Computed values

formula	symmetry	case	lab value	functional	remark	result
ZnAgPdDy	F-43m, #216	(331) slab	-	PBEsol	-	surface formation energy 1.1 J/m²
alpha-molybdenum disilicide	-	-	thermal conductivity = 51.8 W/(m K) (293 K)	Boltzmann equation in r2SCAN	without scattering by electrons; metallic, and in good metals electrons carry most of the heat; the lattice part leaves out scattering by electrons, so may be too high	electronic thermal conductivity at room temperature from the Wiedemann–Franz law (r2SCAN) 50.00 W/(m K); ratio of κL in the most conductive direction to that in the least conductive at room temperature (Boltzmann transport, r²SCAN) 1.28; smallest principal value of the lattice thermal conductivity tensor at room temperature from the Boltzmann transport equation with r²SCAN 36.24 W/(m K); mean phonon thermal conductivity at room temperature calculated with the r2SCAN functional 39.6 W/(m K)